{"compound": "short-circuited Ru(0001)/Hf0.5Zr0.5O2(111)/Ru(0001) capacitor with a polar Pca2_1 film", "system": "6 cation planes thick, ordered alloy, hcp Ru strained to fit the film, abrupt single-domain model, polarization counted from cubic fluorite, with 1/2 O removed and 1/2 N added for each outermost cation at its top interface, polarized toward the top interface", "method": "PBEsol on r²SCAN+rVV10 geometries", "remark": "not checked against measurements; includes any change in the interface's reconstruction", "energy change from the stoichiometric interface (relative to O2 and N2 at 0 K, uncorrected) [eV per O replaced]": 1.74}
{"compound": "a shorted capacitor of polar (Pca21) Hf0.5Zr0.5O2 (001) between Mo(110) electrodes", "system": "8 cation planes thick, ordered alloy, bcc Mo strained to fit the film, abrupt single-domain model, polarization counted from cubic fluorite, with 1/2 O removed and 1/2 N added for each outermost cation at its top interface, polarized away from the top interface", "method": "PBEsol on r²SCAN+rVV10 geometries", "remark": "not checked against measurements; includes any change in the interface's reconstruction", "energy change from the stoichiometric interface (relative to O2 and N2 at 0 K, uncorrected) [eV per O replaced]": 2.07}